monoclinic C3HfTi5 [#12]
functional: r2SCAN
net spin moment: 0.00 μB per atom

Rb2LiPO4 [Cmc21]
functional: G0W0 from r2SCAN, before the exciton
calculated E_g (G0W0, no excitonic correction): 8.18 eV

Ni2GeSi [P21/m], interstitial H
functional: r2SCAN
binding energy of an extra hydrogen atom to the host lattice: -1.02 eV
relaxation volume Ω_rel of an interstitial hydrogen atom: 3.7 Å^3
H-induced change in net cell magnetic moment (one atom added): 0.00 Bohr magnetons

alpha'-O4SiSr2 [#62], neutral silicon vacancy (V_{Si})
functional: r2SCAN
total magnetic moment difference (cell with one vacancy minus perfect cell): 0.00 Bohr magnetons

cubic Hf4N [#221], (100)-oriented surface
functional: r2SCAN
surface energy per unit area: 1.81 J m-2

orthorhombic BaMgO5Y2 [#71], (013)-oriented surface
functional: band alignment in G0W0 (on r2SCAN's bands)
remark: about 0.7 eV less on a face of like energy
IP (G0W0, most stable surface): 6.52 eV
depth of the G0W0 conduction band minimum below the vacuum level at the most stable surface: 1.42 eV

rhombohedral Cd2HgO3 [#166]
functional: an optimally tuned hybrid with spin-orbit coupling
calculated bandgap energy: 1.44 eV

thortveitite-type As2Mg2O7 [#12]
functional: HSE06
calculated smallest valence-to-conduction band separation at the same k-point: 5.58 eV
calculated band-gap energy (incl. SOC): 5.58 eV
mass density: 3.96 g/cc
formation energy ΔE_cp relative to the most competing phases: -4 meV/atom
experimental value: density = 3.982 g/cm³ (thortveitite type, directly measured density)

orthorhombic CTa3 [#65]
functional: r2SCAN
mean atomic volume: 15.2 Å³ per atom

Ruddlesden-Popper Ba2ZrO4 [I4/mmm], interstitial Li
functional: a hydrogen-like model (on r2SCAN's band mass)
remark: a hydrogen-like estimate
depth of the donor charge transition level from the CBM: 0.01 eV
ionisation energy of the defect's deepest level with respect to the closer band edge: 0.01 eV

tetragonal AgBS2 [#122], (110)-oriented surface
functional: r2SCAN
surface energy per unit area: 0.20 J m-2

Cs2S3 [Cmc21]
functional: r2SCAN+rVV10
net spin moment: 0.00 μB per atom

hexagonal AlB4Ta [#191]
functional: PBEsol
calculated bandgap energy: 0.00 eV

hexagonal GeRuSc [#189]
functional: r2SCAN
elongation of the Wulff shape: 1
degree of flatness of the equilibrium particle shape: 1.14
Wulff area fraction of the main facet family: 58 %
area-averaged γ of the equilibrium crystal shape (ECS): 1.914 J m-2
5 nm particle formation energy: -0.608 eV/atom
equilibrium crystal shape (ECS) sphericity Ψ: 0.95

Ba2Nb5O9 [P4/mmm], (100) surface
functional: r2SCAN
surface energy per unit area: 1.33 J m-2

tetragonal CoMg4Sc2 [#139]
functional: r2SCAN
mean atomic volume: 20.8 Å³ per atom